SCAN predicts that V$_{5}$Cr$_{4}$ (space group I4/mmm, tetragonal) (remark: doubtful: it includes the strain energy of another functional's geometry) has a ΔE$_{f}$ of -0.08 eV per atom.

r²SCAN gives ScTiPbN (space group P$\bar{3}$m1, trigonal) (P$\bar{3}$m1 ordering, 17% unlike pairs) a mass per unit volume of 8.024 g/cc, an average nearest-neighbor distance of 2.385 Å, a lattice parameter along the a axis of 3.263 Å and a c-axis lattice parameter of 28.19 Å.

PBEsol+DMFT gives 1T-VTe2 (space group P-3m1) (+1% uniaxial strain along [0001]) a maximum long-time d-shell magnetic moment in the paramagnetic phase of 0.938 μ_B, a highest instantaneous on-site magnetic moment of the d electrons of 2.122 μ_B and a quasiparticle mass enhancement factor m*/m$_{b}$ of 1.896.

PBEsol gives CoAu$_{4}$Cu$_{3}$ (space group P3m1, trigonal) a net magnetization of 0.21 Bohr magnetons per atom.